Compound, Space group, Theory, Remark, Energy of mixing from BaTiO3 and PbTiO3 in the P4mm structure [meV/atom]
BaO6PbTi2, I4mm, PET-OMat-S+D3(BJ) (machine-learned potential), doubtful: the cell and its end members may not have kept one structure, 1.017